Simulation summary

With RPBE on r²SCAN geometries, we obtain for vacancy-mediated migration of Co in NiAl (Pm3̄m, no. 221) (on the Ni sublattice, in a pair with one Ni vacancy) a m_Co at the TS of 0.84 μ_B.
With PBEsol on r²SCAN geometries, we obtain for Co on Al's site in Al3Sc (Pm-3m) a magnetic moment on the Co atom of 0.0 μ_B.
With HSE06 on r²SCAN geometries, we obtain for vacancy-mediated migration of Co in NbC (Fm3̄m, no. 225) (on the Nb sublattice, in a pair with one Nb vacancy) (remark: a hybrid on so coarse a k-mesh is unreliable in a metal) a m_Co at the TS of 1.80 μ_B.
With PBEsol on r²SCAN geometries, we obtain for vacancy-mediated migration of Co in W (Pm3̄n, no. 223) (on the W sublattice, in a pair with one W vacancy) a magnetic moment of the cobalt atom in the minimum-energy configuration of 0.0 μ_B.
With PBEsol on r²SCAN geometries, we obtain for vacancy-mediated migration of Co in Ti₂N (P4₂/mnm, no. 136) (on the Ti sublattice, in a pair with one Ti vacancy) a m_Co at the TS of 0.0 μ_B.
With DFT (r2SCAN), we obtain for Si-site Co in Ti₅Si₃ (P6₃/mcm, no. 193) a magnetic moment on the Co atom of 1.12 μ_B, a relaxation volume ΔV_rel of -1.7 Å^3, a shortest cobalt-titanium distance of 2.57 Å and a shortest cobalt-silicon distance of 2.91 Å.
Calculations on Co migration by the vacancy mechanism in Ta (Im-3m) (on Ta's site, paired with a vacancy of Ta) with PBEsol on r²SCAN geometries yield a magnetic moment of the cobalt atom in the minimum-energy configuration of 0.0 μ_B.
Calculations on substitutional Co on the Cu site at the (111) intrinsic stacking fault in Cu (Fm3̄m, no. 225) with DFT (r2SCAN) yield a μ(Co) at the nearest site to the fault plane of 1.81 μ_B and a magnetic moment of the cobalt atom at a site remote from the fault plane of 1.83 μ_B.
Calculations on Co in an interstitial position in Zr (P6₃/mmc, no. 194) with DFT (r2SCAN) yield a magnetic moment on the Co atom of 0.0 μ_B, a relaxation volume ΔV_rel of 12.6 Å^3 and a shortest cobalt-zirconium distance of 2.39 Å.
Calculations on the solute element Co at the (110)-oriented free surface of Mo (Im3̄m, no. 229) (Co incorporated in the step-edge row by replacing one Mo, Co–Co spacing 8.1 Å along the step, steps running along [11̄1] between 11.5 Å terraces on non-reconstructed vicinal (5 4 1̄)) with RPBE on rescaled PBEsol geometries yield a magnetic moment on the Co atom of 1.0 μ_B.
Calculations on a Co substitutional in Os (P6₃/mmc, no. 194) with optB86b-vdW on r²SCAN geometries yield a magnetic moment on the Co atom of 0.0 μ_B.
Calculations on interstitial Co diffusion in Ti₂AlC (P6₃/mmc, no. 194) with optB86b-vdW on r²SCAN geometries yield a magnetic moment of the cobalt atom in the minimum-energy configuration of 0.0 μ_B.